DFT results

Task: estimate the DFT (PBEsol) result for Ru2Al7 (space group P-31m, trigonal).
Answer: average volume per atom 15 Å³/atom

Task: estimate the DFT (PBEsol) result for Pd2PtAg (space group P4/mmm).
Answer: θ_D^el 275.5 K

Q: What does HISS give for KIn2 (space group Imma, orthorhombic)?
A: The N(E) within ~0.2 eV of E_F is 0.518 states/eV per atom.

Q: What does GFN1-xTB (tight binding) give for h-BN (space group P63/mmc, hexagonal) (+4.5% [1-100]/[0001] shear strain)?
A: The E_strained − E_unstrained is 0.018 meV atom⁻¹ and the stress in shear is 0.017 GPa.

Q: What does DFT (PBEsol) give for MgZrNi4 (space group F-43m, cubic)?
A: The directionally averaged bare plasma frequency is 2.530 eV, the direction-averaged ρλ is 22.43 10⁻¹⁶ Ω m², the ν (Hill average) is 0.296, the speed of sound (longitudinal, polycrystalline) is 6.072 km s⁻¹, the transverse elastic wave velocity in the polycrystal is 3.267 km s⁻¹ and the θ_D^el is 462.3 K.

Task: estimate the DFT (PBEsol) result for In3Bi2 (space group P-3m1, trigonal).
Answer: N(E) within ~0.2 eV of E_F 0.377 states/eV per atom

Task: estimate the PBEsol+DMFT result for LaMnFeSi2 (space group I-4m2, tetragonal).
Answer: computed E_g 0.0 eV

Q: What does DD-r2SCANH give for LiCd2GaSe4 (space group I-4, tetragonal)?
A: The computed E_g is 2.7 eV.